individual W adatom on a one-atom-thick Ag overlayer lattice-matched to its W(110) substrate / r²SCAN+rVV10 (remark: the clean slab's structure differs between functionals; the added element's arrangement is assumed) / nearest-neighbor Ag distance at the saddle point of the minimum-barrier hop 2.65 Å / adatom height at the transition state of the easiest hop, relative to the clean surface's outermost atom 2.12 Å / Bader charge at the saddle point of the lowest-barrier hop 0.26 e / abs(ms) of the adatom from Hirshfeld partitioning, saddle point of the lowest-barrier hop 4.06 Bohr magnetons
platinum adatom on silver (111) / r²SCAN+rVV10 / nearest-neighbor Ag distance at the saddle point of the minimum-barrier hop 2.58 Å / adatom height at the transition state of the easiest hop, relative to the clean surface's outermost atom 1.89 Å / Bader charge at the saddle point of the lowest-barrier hop -0.44 e / abs(ms) of the adatom from Hirshfeld partitioning, saddle point of the lowest-barrier hop 0.00 Bohr magnetons